DFT results

- ordered Sn0.5Ge0.5C (space group No. 38): r²SCAN energy relative to the composition-weighted average of GeC and SnC in their Cmmm forms 49.18 meV/atom